First-principles data

* transfer of one hydrogen atom from SiH(CH3)3* to the surface, leaving Si(CH3)3*, on Mo(110) initially covered with 2.3 Cp rings/nm², in-plane cell area 1.75 nm²: rev-vdW-DF2 (remark: this method missed its lab check on clean surfaces' barriers; any barrier to entering the layer is left out) apparent activation barrier, referenced to the gas-phase reactant -0.61 eV
* the reaction Ru(CH2CHCHCH2)(PhEt)* → Ru(PhEt)* + CH2CHCHCH2* on Ru(0001) precovered with 3.8 NH per nm², 1.59 nm² cell, PhEt: ethylbenzene: r2SCAN+rVV10//rev-vdW-DF2 (remark: the same calculation in rev-vdW-DF2 missed its lab check on clean surfaces' barriers; the barrier may be far too high, as the path may not begin at the reactant's lowest pose; DFT didn't follow the whole path) apparent activation barrier, referenced to the gas-phase reactant -1.89 eV, change in apparent activation energy relative to the clean surface, both measured from the gas phase 1.56 eV